{"formula": "glassy InGaZnO₄", "case": "O atom (bonded to 2 In, 1 Ga and 1 Zn; 2.94 Å from the defect) at an O vacancy holding two H (charge +2; as one H on metal and a hydroxyl; the missing O was bonded to 1 In and 2 Ga; nearest metals Ga at 1.9 Å, Ga at 2.1 Å, In at 2.3 Å, Zn at 2.9 Å and Zn at 3.1 Å)", "xc": "r²SCAN", "remark": "not checked against measurements; a learned potential made the glass; includes a lasting rearrangement of the glass; without the cell's charged background, about 0.2 eV higher per unit of positive charge; with the core hole its sign may differ", "O 1s binding energy shift without final-state effects, relative to the O average in the defect-free film [eV]": 0.04, "initial-state oxygen 1s core-electron binding energy minus that of the same atom without the defect [eV]": 0.08}